Calculated properties

ωB97M-V/SMD//B3LYP-D4 gives the intermediate in the aqueous cleavage of the Si-N bond of SiCl(OH)2-NHSiH3 (a cluster model of nitride with leftover Cl) by F⁻ (3 further explicit waters, etchant at 1 mol/L, associative path; at this point: adduct) a Si–N(leaving group) Wiberg bond index of 0.75, an intrinsic atomic orbital (IAO) charge on the Si center of 1.79 e, a leaving N atom charge (IAO) of -1.18 e and a Wiberg bond index (WBI) for the new Si-F bond of 0.47.
rev-vdW-DF2//r2SCAN+rVV10 gives the etch step (*O)SiF3 + PF3(g) → *OPF2 + SiF4(g) (PF3 breaking the last Si-O back bond; once the site has reacted with 2 HF) on OH-terminated amorphous SiO2 (4.1 OH nm⁻²) (reacting Si initially has nearest neighbors F at 1.56, 1.57 and 1.57 Å and O at 1.60 Å and loses its bond to the one at 1.60 Å, 1.45 nm² cell) (remark: r2SCAN+rVV10 missed its lab check on barriers; a higher saddle may lie on the way; one patch of a glass that a learned potential made; one site of one small amorphous model; the surface is metastable, as it has a lower form) a ΔE‡ relative to the adsorbed reactants of 1.57 eV, a barrier height relative to the separated reactants of 1.28 eV, a transition-state energy relative to the adsorbed products of 1.12 eV and an overall reaction barrier, taken as the greatest climb from any state to a later one on the energy profile including desorption of 1.57 eV.
ωB97M-V//ωB97X-D3(BJ) gives the polar dissociation of an isolated GaHF2 molecule to GaF2⁺ and H⁻ by electron impact (remark: not checked against measurements) a minimum energy thermochemically required for the reaction at 0 K of 11.87 eV.
r2SCAN meta-GGA predicts that an O atom (bonded to 1 In, 1 Ga and 2 Zn; 3.35 Å from the defect) at an O vacancy (charge 0; the missing O was bonded to 1 In, 2 Ga and 1 Zn; nearest metals Ga at 1.5 Å, Zn at 1.7 Å, Ga at 2.4 Å, In at 2.5 Å and In at 3.5 Å) in amorphous InGaZnO4 quenched at 270 K/ps (remark: such values missed their lab check; a learned potential made the glass) has a ¹⁷O C_Q of 2.83 MHz and an asymmetry ηQ of the quadrupole coupling tensor of 0.55.
ωB97M-V//ωB97X-D3(BJ) gives gas-phase elimination of atomic chlorine from RhCl2Br⁺ yielding RhClBr⁺ (remark: not checked against measurements; a ground state's spin is unsure) a dissociation energy D_0 of 1.98 eV.
r2SCAN+rVV10 predicts that the reaction Al-O + H2 → Al-H + H-O of one molecule with one Al-O bond in amorphous Al2O3 network (single reaction site chosen for low ETS and low E_product, 1.83 Å bond, first shell of attacked Al: 5 O, of leaving O: 3 Al, θ at O = 118° and 148° relative to the bond) (remark: not checked against measurements; a learned potential made the glass; other bonds change too; the search is unsure in glasses with a metal; includes a lasting rearrangement of the glass) has a reactant complex energy with respect to the isolated molecule and the empty glass of 0.24 eV.
rev-vdW-DF2 gives RhO(Me-amd) adsorbed on Rh(111) (Me-amd: N,N'-dimethylacetamidinate) a net charge of the adsorbed species by Bader analysis of -0.75 e, a work function change upon adsorption at one adsorbate per 1.01 nm² of -1.28 eV and a wavenumber of the stiffest harmonic adsorbate mode of 3024 cm⁻¹.
rev-vdW-DF2//r2SCAN+rVV10 gives the reaction benzotriazole → C6H4N3* + H* (by N-H scission) on amorphous HfO2 surface with an OH density of 6.7 nm⁻² (surface cell area 1.19 nm²) (remark: r2SCAN+rVV10 missed its lab check on barriers; one patch of a glass that a learned potential made) a transition-state energy relative to the adsorbed state of 0.16 eV and a TS energy relative to separated reactants of -1.24 eV.
r2SCAN+rVV10 predicts that wurtzite GaN with La on 33.3% of the cation sites ((0001) film at +3% biaxial strain, one quasi-random Ga32La16N48 cell) (remark: not checked against measurements) has a piezoelectrically stiffened longitudinal sound velocity along the c axis of 5.89 km s⁻¹.
ωB97X-D3(BJ) predicts that gaseous NbCl5(PH3)⁻ (doublet, anion of: pentachloro(phosphine)niobium) has a maximum Cl–Nb–P valence angle of 172 °.
transition-state theory on rev-vdW-DF2//r2SCAN+rVV10 gives MoO2Cl2 adsorbed on a full inhibitor layer of phenol (bound by phenol → C6H5O* + ½ H2; 2.6 per nm²), less one molecule per cell, on bare Mo(110) (1.54 nm² cell) (remark: not checked against measurements; with estimated vibrations) an Arrhenius E_des for intact molecular desorption at 400 °C of 4.54 eV, a log10[k_des,mol (s⁻¹)] at 250 °C of -25.6, a log10[k_des,mol (s⁻¹)] at 400 °C of -15.8 and a log10[k_des,mol (s⁻¹)] at 550 °C of -9.7.
CCSD(T)//ωB97X-D3(BJ) predicts that gaseous GaHI2 (name: hydridodiiodogallium) (remark: not checked against measurements; probably a little low, as the bonds to iodine come out too short) has a vertical first electron affinity of 0.51 eV and a VDE of the anion of 2.48 eV.
rev-vdW-DF2 predicts that PtS2 on HfS2 (antiparallel heterobilayer, AbC BaC stacking) (stacking sequence read from the bottom up, capital letters denote anions, lattice-matched by strain) (remark: not checked against measurements) has an electrostatic potential of the top vacuum region relative to the bottom one of -201.6 mV, a frequency of the shearing vibration between rigid layers of 14.4 cm⁻¹ and an interlayer breathing frequency ωLB in the rigid-layer model of 29.3 cm⁻¹.
HSE06+rVV10 on r2SCAN+rVV10 geometries predicts that one Ru atom on free-standing monolayer h-BN with a single B vacancy, at 6% biaxial tension (where it lands, in a periodic sheet of 71 atoms) has a highest occupied level relative to vacuum on the atom side of -5.58 eV and a LUMO energy relative to the vacuum level on the atom's side of -3.39 eV.
r2SCAN with half a core hole gives an O atom (neighbours Zn at 1.92 Å (which has 4 O), Zn at 1.94 Å (4 O), In at 2.01 Å (4 O); 3.12 Å from the defect) at an O vacancy (charge +2; the missing O was bonded to 3 In; nearest metals In at 2.5 Å, In at 2.5 Å, In at 2.5 Å, In at 3.3 Å and Zn at 3.4 Å) in amorphous In-Ga-Zn oxide (In:Ga:Zn = 2:1:2) (1 eV broadening, energy scale calibrated to ZnO's measured peak) (remark: such values missed their lab check; a learned potential made the glass; includes a lasting rearrangement of the glass) an oxygen K-edge XAS onset (0.25 Mb cross-section threshold) of 530.07 eV, a spectral centroid Ec of the oxygen K-edge absorption in the range 528 to 548 eV of 538.36 eV and a position of the only O K-edge absorption peak of 537.0 eV.
r2SCAN+rVV10 gives tetragonal (P42/nmc) ZrO2 doped with Ge on 6.25% of the cation sites, plus uncompensated vacancies on 1.56% of the O sites (unstressed, disorder represented by a single Zr30Ge2O63 quasirandom cell) (remark: this method missed its lab check) a ⟨ε^S⟩, static relative permittivity of 39.4, a smallest principal component of the clamped static dielectric tensor of 20.0, an intermediate principal clamped static permittivity ε^S of 48.7 and a maximum principal static dielectric constant, strain-clamped of 49.4.